1. alpha-aluminum(III) oxide, N_O-Ge_Al, charge +1, spin 1/2, about C1 symmetry, nucleus: O with 4 Al at 1.85 to 1.99 Å, 2.73 Å from the atom with the most spin: HSE principal component of A(¹⁷O) with the smallest absolute value 0.69 MHz, ¹⁷O HFC principal value Aii (second largest in magnitude) 0.72 MHz, ¹⁷O A-tensor eigenvalue of largest magnitude -6.43 MHz, core contribution to the ¹⁷O Fermi contact term 1.64 MHz